Computed values

A Nb atom occupying an Al lattice site in α-Al2O3 (1×10²⁰ cm⁻³ of defects in the +2 charge state, neglecting phonon-carrier scattering) was studied in PBEsol (partly with r2SCAN force constants) + T-matrix and Boltzmann transport (remark: the same calculation in r2SCAN missed its lab check on dopants that give free carriers; the defect's scattering is probably a little low), where its average phonon-defect scattering rate at 2 THz equals 1.5 ns⁻¹, its average phonon-defect scattering rate at 3 THz equals 18 ns⁻¹, its average phonon-defect scattering rate at 4 THz equals 320 ns⁻¹, its average phonon-defect scattering rate at 6 THz equals 120 ns⁻¹, its average phonon-defect scattering rate at 8 THz equals 140 ns⁻¹ and its average phonon-defect scattering rate at 12 THz equals 170 ns⁻¹. Within RPBE ΔSCF on r2SCAN+rVV10 geometries, a surface Ta atom (bonded to H and 5 N; 0.6 Å below the adsorbate-free surface's top heavy atom; one of 2 alike) beside intact adsorbed SiH4 on bare cubic TaN(100), distorted (coverage 0.65 per nm²) (remark: its lab check passed, but had no case like this; the thin slab distorts; the surface is metastable, as it has a lower form; the slab is probably too thin, so it may be 0.4 eV off; at best metastable, as a reacted form is lower) is found to have a Ta 4f7/2 CLS relative to the substrate component of -0.26 eV. Within DFT (LDA), a SrTiO3/CaHfO3 superlattice (perovskite structure, (111) orientation) (1 and 1 cation planes in turn, stress-free, space group Pc, pseudocubic axes a ≤ b ≤ c) (remark: not checked against measurements; the cell is polar, so this may be a frozen ferroelectric's response; omits the quantum motion that keeps real SrTiO3 non-polar) is found to have a P_ionic from formal oxidation states of 2.8 μC/cm2. Within rev-vdW-DF2//r2SCAN+rVV10, the etch step H(g) → H (on its neighbour Si), with the surface's Ge-Si parted (the first reaction of H• near the Ge-Si dimer bond of (*Si)2(*SiCl)GeCl) on Si0.5Ge0.5(100)-(2×1), with one Cl on each dimer atom (at a site where one Si atom starts bonded to Cl at 2.04, Ge at 2.38, Ge at 2.39, Ge at 2.46 Å, 1.22 nm² cell) (remark: not checked against measurements; its electronic state is in doubt; one random arrangement of the alloy) is found to have a reaction energy referenced to the separated reactants of -1.30 eV. The reaction O-H* + (O)2AlMe* → (O)3Al* + CH4 (later ligand exchange; following O-H* + AlMe3 → O-AlMe2* + CH4 and then O-H* + O-AlMe2* → (O)2AlMe* + CH4; the grafted Al is bonded to two O and one OH of the surface) on amorphous SiO2 surface bearing 4.1 OH groups per nm² (1.45 nm² surface cell) was studied in transition-state theory on HSE06-D3(BJ)//r2SCAN+rVV10 (remark: r2SCAN+rVV10 missed its lab check on barriers; one patch of a glass that a learned potential made), where its common logarithm of the reaction rate constant over the barrier (s⁻¹) at T = 100 °C equals -0.4, its common logarithm of the reaction rate constant over the barrier (s⁻¹) at T = 200 °C equals 2.3, its common logarithm of the reaction rate constant over the barrier (s⁻¹) at T = 300 °C equals 4.0 and its common logarithm of the reaction rate constant over the barrier (s⁻¹) at T = 400 °C equals 5.3. Within B3LYP-D4/C-PCM, the second transition state in the aqueous cleavage of the Si-Si bond of SiH2(OH)-SiH3 (a cluster model of silicon) by OH⁻ (3 further explicit waters, etchant at 1 mol/L, associative path; at this point: Si-Si breaks) is found to have a length of the Si–Si bond to the leaving group of 2.928 angstrom and an imaginary frequency magnitude of 121 cm^-1. Within DD-RSH-CAM, a Na atom occupying a Si lattice site in tetragonal ordered Ge0.25Si0.75 (P-4m2, No. 115) (ordered alloy, Wyckoff position 2g with 2 Si and 2 Ge neighbors at an average distance of 2.38 Å) (remark: this method missed its lab check) is found to have an ε(+1/0) − Ev of 0.20 eV, an Ec − ε(+1/0) of 0.69 eV, an ε(0/-1) − Ev of 0.72 eV and an Ec − ε(0/-1) of 0.18 eV. an O vacancy in amorphous InGaZnO4 of low density (5.53 g/cm³) (mean over O sites bonded to 2 Ga + 1 Zn) was studied in DFT (r2SCAN) (remark: a learned potential made the glass; not checked against measurements), where its energy offset from the mean O site, q = +2 equals 0.17 eV. a 4-layer stack of H-MoTe2 in AbA CaC AbA BcB stacking (sites labeled bottom to top, uppercase for anions and lowercase for cations) was studied in DFT (LDA) (remark: not checked against measurements), where its V_2 − V_1 (mean electrostatic potential at each layer's atoms, layers numbered from the bottom) equals 75.5 mV, its V_3 − V_2 (mean electrostatic potential at each layer's atoms, layers numbered from the bottom) equals -65.1 mV and its V_4 − V_3 (mean electrostatic potential at each layer's atoms, layers numbered from the bottom) equals -79.6 mV. the Σ67 [-111](972) STGB in fcc Cu was studied in RPBE (remark: the same calculation in r2SCAN missed its lab check), where its excess energy of the grain boundary per unit area equals 0.733 J m⁻². a single P-for-Rh substitution 2.3 Å under the mixed Al–Rh termination of RhAl(110) (P moves off-site on relaxation) was studied in rev-vdW-DF2 (remark: metastable, as a structure with a displaced host atom lies lower), where its P height above the topmost atoms of the clean surface equals -1.52 angstrom, its distance of P from the ideal lattice position equals 0.86 angstrom, its shortest d(P–Rh) equals 2.42 angstrom, its shortest d(P–Al) equals 2.52 angstrom, its QTAIM charge of P equals -0.90 e and its largest atomic displacement in the host lattice equals 0.67 angstrom. The reaction GeH4(g) + H* → GeH3* + H2(g) (exchange with a surface group; the molecule's Ge atom gives one of its own H atoms to the leaving group, and takes the surface's) at a surface Si atom on H-covered Si(001)-2×1, with one P atom just under the site (2.36 nm² cell) was studied in r2SCAN+rVV10 (remark: not checked against measurements; the saddle covers only part of the step), where its Ea from the adsorbed state equals 2.09 eV, its transition-state energy relative to the separated reactants equals 1.89 eV and its overall energy barrier including desorption (largest rise from any state to a later one) equals 2.09 eV.